{"compound": "Lu2Si2O7", "space_group": "P21/c", "method": "DFT (PBEsol)", "heat of formation [eV/atom]": -3.27}
{"compound": "tetragonal TaNa2RbSe4", "space_group": "I-42m, tetragonal", "method": "DFT (PBEsol)", "heat of formation [eV/atom]": -0.98}